Task: estimate the transition-state theory on PBE0-D3(BJ) on r²SCAN+rVV10 geometries result for one N2 molecule in SiO2 (amorphous) (remark: not checked against measurements; a learned potential made the glass; uncertain by an order of magnitude or more).
Answer: log10 permeability in mol/(m s Pa) at 25 °C (dilute-gas limit, median of 5 cells) -31.1, log10 permeability in mol/(m s Pa) at 200 °C (dilute-gas limit, median of 5 cells) -25.2, log10 permeability in mol/(m s Pa) at 400 °C (dilute-gas limit, median of 5 cells) -22.1 and log10 permeability in mol/(m s Pa) at 900 °C (dilute-gas limit, median of 5 cells) -18.9

Q: What does PBEsol + Landauer transport give for Cl substituting for Sc at the Σ3 (112)[1-10] symmetric tilt grain boundary in L12 Al3Sc (0.61 solutes per nm² of boundary) (remark: the same calculation in r2SCAN missed its lab check on pure metals' clean boundaries; may not be converged)?
A: The added area-specific resistance vs. the undoped boundary is 0.070 fΩ m², the RA is 1.80 fΩ m², the mean electron reflection probability is 50.5 % and the area-normalized Landauer conductance is 0.2798 ×10¹⁵ S/m².

Task: estimate the rev-vdW-DF2 result for atomic Si adsorbed on Co(0001).
Answer: net adsorbate charge (Bader partitioning of the electron density) 0.35 e, ΔΦ (after minus before adsorption) at one adsorbate per 0.85 nm² -0.12 eV and highest-frequency harmonic mode of the adsorbate 315 cm^-1

Task: estimate the harmonic transition-state theory on optB88-vdW//rev-vdW-DF2 result for the elementary step cyclo[C(C(C)(CH3))CHCHC(CH2)CHCH]* + O* -> cyclo[C(C(C)(CH3))CHCC(CH2)CHCH]* + OH* on the Ru(0001) surface (remark: the same calculation in rev-vdW-DF2 missed its lab check on barriers).
Answer: log10 of the forward rate coefficient in s⁻¹ per surface site at 200 °C, for unit coverages of the reactants -5.4, log10 of the forward rate coefficient in s⁻¹ per surface site at 300 °C, for unit coverages of the reactants -2.1, log10 of the forward rate coefficient in s⁻¹ per surface site at 400 °C, for unit coverages of the reactants 0.2 and log10 of the reverse rate coefficient in s⁻¹ per surface site at 300 °C, for unit coverages of the reacting species 6.7

Q: What does rev-vdW-DF2 give for an ordered monolayer of the phosphonic acid C12H27O3P (R-PO(OH)2 → RPO3H* + H*, R = dodecyl, H* on a surface anion) on pristine (001) facet of monoclinic-phase HfO2 (areal density 2.53 nm⁻², 2-molecule supercell) (remark: this kind of calculation missed its lab check; such changes were mostly too negative; protons moved, so the layer isn't quite the equation's product; includes a rearrangement of the surface)?
A: The work function shift ΔΦ on coating (vacuum-level step, excluding band bending) is -2.03 eV.

Q: What does r2SCAN give for H migration by the interstitial mechanism in Ti2CN (I41/amd) (at the highest saddle for diffusion in three dimensions, H next to 2 C and 4 Ti and 2 N)?
A: The shortest H-C interatomic distance is 1.67 Å, the shortest H-Ti interatomic distance is 1.73 Å, the shortest H-N interatomic distance is 2.15 Å, the separation of the hydrogen atom from the closest ideal H-neighboring titanium lattice site is 1.64 Å and the H hop length is 1.23 Å.

Q: What does RPBE//rev-vdW-DF2 give for surface decomposition of SiBr2Cl2* to SiBrCl2* + Br* on the Si termination of TaSi2(10-12) (remark: the reactant is unbound in this method, so this means little)?
A: The activation energy from the adsorbed reactant is 0.61 eV.

Task: estimate the r²SCAN + dilute-defect thermodynamics with r²SCAN vibrations result for a silicon interstitial in orthorhombic ScSi (scandium monosilicide) (Cmcm) (most stable open-site configuration found, dumbbells excluded) (remark: not checked against measurements).
Answer: base-10 logarithm of the equilibrium number of defects per lattice site at 400 °C in the stoichiometric compound -23.3, base-10 logarithm of the equilibrium number of defects per lattice site at 400 °C in off-stoichiometric material with 0.2 at.% excess scandium -36.1 and base-10 logarithm of the equilibrium number of defects per lattice site at 400 °C in off-stoichiometric material with 0.2 at.% excess silicon -14.5

Q: What does r2SCAN give for a Ga atom (bonded to 4 O; 3.50 Å from the defect) at an O vacancy holding two H (charge +2; as one H on metal and a hydroxyl; the missing O was bonded to 2 In and 1 Ga; nearest metals Ga at 1.8 Å, In at 2.4 Å, Zn at 2.9 Å, In at 3.0 Å and In at 3.7 Å) in amorphous InGaZnO4 (cooled at 270 K/ps) (remark: not checked against measurements; a learned potential made the glass; without the cell's charged background, about 0.2 eV higher per unit of positive charge; with the core hole its sign may differ)?
A: The initial-state contribution to the Ga 1s binding energy shift from the average over Ga atoms in the defect-free film is 0.15 eV and the initial-state contribution to the Ga 1s binding energy shift, referenced to the same atom with no defect present is 0.15 eV.

Q: What does r2SCAN give for Y on Si's site in diamond cubic Si (Fd-3m) (net spin 1 μB at charge 0 and 0 μB at charge -1)?
A: The configuration-coordinate difference ΔQ between the q = 0 and q = -1 equilibrium geometries is 4.77 amu^½ Å and the largest shift in atomic position between the relaxed 0 and -1 charge states is 0.42 Å.

Q: What does PBE0-D3(BJ)//ωB97X-D3(BJ) give for the reaction MnBr(CO)2(g) + e⁻ → MnBr(CO)⁻(g) + CO⁺(g) + e⁻ (remark: not checked against measurements)?
A: The Eth (thermochemical, 0 K) is 13.44 eV.

Q: What does ωB97M-V//r²SCAN+rVV10 give for the reaction N-H* + SiMe(NMe2)3 → N-SiMe(NMe2)2* + HNMe2 (first ligand exchange) on β-Si3N4(0001) with 6.0 NH2 and 6.0 NH per nm² (1.50 nm² cell) (remark: not checked against measurements)?
A: The E_ads of the unreacted molecule (negative = bound) is -0.70 eV, the net reaction energy including product desorption, from separated reactants to separated products is -0.44 eV, the reaction energy to the adsorbed product state, referenced to the separated reactants, before desorption is -0.81 eV and the desorption energy of the gaseous product is 0.37 eV.

Q: What does CCSD(T)//PBE0-D3(BJ) give for the gas-phase reaction Al(Me-amd)Cl2 → Al(CH3)Cl2 + CH3NCNCH3 (Me-amd: N,N'-dimethylacetamidinate) (remark: not checked against measurements)?
A: The ΔHr(T = 298 K) is 284.8 kJ/mol.

Task: estimate the ωB97M-V//ωB97X-D3(BJ) result for the gas-phase dissociation MoOCl(OiPr)⁻ → MoCl(OiPr)⁻ + O (remark: not checked against measurements).
Answer: energy change on dissociation at 0 K 6.80 eV

Q: What does ωB97M-V//r²SCAN+rVV10 give for the reaction Hf(CH3)2* + F* + Al(CH3)3(g) → Hf(CH3)3* + AlF(CH3)2(g) at the added Hf atom (originally bonded to 6 F) on HfF4(100) + 1 HfF4 unit (1.52 nm² surface cell) (remark: not checked against measurements)?
A: The energy change on ligand uptake is 0.65 eV.

Task: estimate the harmonic transition-state theory on optB88-vdW//rev-vdW-DF2 result for the reaction MoOCl4* → MoCl4* + O* on Mo(321) (remark: the same calculation in rev-vdW-DF2 missed its lab check on barriers; it probably has a faster way to split; only an estimate, as no saddle converged; further bonds break past the saddle).
Answer: log10(k1/s⁻¹), forward step, T = 200 °C 9.8, log10(k1/s⁻¹), forward step, T = 300 °C 10.2, log10(k1/s⁻¹), forward step, T = 400 °C 10.6, log10 of the reverse rate coefficient in s⁻¹ per surface site at 300 °C, for unit coverages of the reacting species 4.1 and log10 γ at 300 °C, γ = reaction probability per gas-surface collision 0.0

Task: estimate the rev-vdW-DF2//r²SCAN+rVV10 result for the reaction InMe3 → C3H8In* + H* (by C-H scission, with the H going to the surface's N; InMe3 = trimethylindium) on clean TiN(100) (1.16 nm² supercell) (remark: r2SCAN+rVV10 missed its lab check on barriers).
Answer: ΔE‡ (from the adsorbed state) 1.25 eV and ETS relative to the separated reactants 0.12 eV

Q: What does B2GP-PLYP-D3(BJ)//ωB97X-D3(BJ) give for the gas-phase ion-pair formation e⁻ + InCl2(dmp) → InCl2⁻ + dmp⁺ (rearranged) + e⁻ (dmp: 3-dimethylaminopropyl) (remark: not checked against measurements)?
A: The Eth (thermochemical, 0 K) is 5.17 eV.

Q: What does r2SCAN give for the tin–vacancy pair (V_Ti–Sn_Ti) in hexagonal close-packed titanium (in the energetically most favorable arrangement on its migration route) (remark: a rival form or path lies close; the same calculation in PBEsol missed its lab check)?
A: The lowest eigenvalue of the elastic dipole tensor (positive for lattice expansion) is -3.4 eV, the median of the three elastic dipole tensor eigenvalues (positive when the crystal tends to expand) is -1.8 eV and the highest principal component of the elastic dipole tensor, P_max (positive for expansion of the host) is -1.5 eV.

Task: estimate the rev-vdW-DF2//r²SCAN+rVV10 result for HfCl4 adsorbed on a full inhibitor layer of trichloro(propyl)silane (bound by Si(nPr)Cl3 → SiC3H7Cl2* + Cl*; 2.0 per nm²), less one molecule per cell, on bare Cu(111) (1.48 nm² cell) (remark: not checked against measurements).
Answer: adsorption energy for molecular (undissociated) adsorption, negative if favourable -1.10 eV

Task: estimate the r²SCAN+rVV10 result for ferroelectric orthorhombic (Pca2_1) Hf0.5Zr0.5O2(111) sandwiched between short-circuited Mo(111) electrodes (6 cation layers thick, ordered alloy, bcc Mo strained to match the film, abrupt interfaces, single domain, polarization referenced to cubic fluorite) (remark: not checked against measurements; the electrode is strained by up to 7.2%).
Answer: out-of-plane E-field in the film (negative if depolarizing) 2.1 MV/cm

Q: What does scalar-relativistic Hartree-Fock give for an isolated pair of neutral Ga and Ru atoms (lowest electronic state found, head-on collision, by centre-of-mass energy) (remark: not checked against measurements)?
A: The closest-approach distance at 1 eV is 2.081 Å, the closest-approach distance at 3 eV is 1.878 Å, the closest-approach distance at 10 eV is 1.623 Å, the closest-approach distance at 30 eV is 1.372 Å, the closest-approach distance at 100 eV is 1.089 Å and the closest-approach distance at 300 eV is 0.843 Å.

Task: estimate the r2SCAN result for a substitutional indium atom in cubic C (carbon) (Fd-3m) (global-minimum configuration found for each charge state).
Answer: relaxation volume for q = -1, EF at the VBM 16.8 Å3, relaxation volume (charge state -1, electron reservoir at the CBM) 16.0 Å3, biaxial strain coefficient of the formation energy ((001) plane, tensile strain positive) in charge state -1, Fermi energy at the valence-band maximum -843 meV/% and strain derivative of the defect formation energy under uniaxial tension along [110], charge state -1, Fermi level at the VBM -416 meV/%

Q: What does PBEsol + harmonic transition-state theory on rescaled r²SCAN geometries and vibrations give for migration of the fluorine interstitial in orthorhombic TiSi (titanium monosilicide) (Pnma) (slowest axis ∥ [001]) (remark: not checked against measurements; most of the impurity would be trapped at vacancies, so a measured diffusivity would be lower)?
A: The base-10 logarithm of the diffusivity D (m²/s) at 100 °C is -27.0, the base-10 logarithm of the diffusivity D (m²/s) at 400 °C is -17.6, the base-10 logarithm of the diffusivity D (m²/s) at 800 °C is -13.3, the Arrhenius activation energy Ea of diffusion at 400 °C is 1.55 eV and the log₁₀ of the diffusivity prefactor in m²/s at 400 °C is -6.1.